First-principles data

pristine Ru(0001), surface Ru atom (bonded to 9 Ru, and to N of the adsorbate; level with the adsorbate-free surface's top heavy atom; one of 2 alike) beside intact adsorbed N2H4, areal coverage of 0.99 per square nanometer by PBEsol ΔSCF on r2SCAN+rVV10 geometries => Ru 3d5/2 core-level binding energy relative to E_F (calibrated against one experimental peak) 279.85 eV, Ru 3d5/2 binding energy shift relative to the substrate peak -0.14 eV